First-principles data

MACE-MPA-0 (machine-learned potential) predicts that BaAl₂ZrO₆ (space group P2₁/m, monoclinic) has a heat of formation of -3.0 eV/atom.
SevenNet-l3i5 (machine-learned potential) gives Fe₃Co₂Pd₅ (space group C2/m, monoclinic) (+0.8% (100) biaxial strain) a strain energy of 1.549 meV atom⁻¹ and a half-trace of the in-plane stress tensor (compression negative) of 2.246 GPa.
SevenNet-0 (machine-learned potential) gives NbZr₂TiSi₄ (space group Pm, monoclinic) a lowest Γ-point phonon frequency excluding acoustic modes (imaginary reported as negative) of 104.5 cm⁻¹.
GGA-PBE gives Sn₃Ge₃N₈ (space group R3, rhombohedral) (+0.8% (0001) biaxial strain) a calculated direct band gap of 0.355 eV.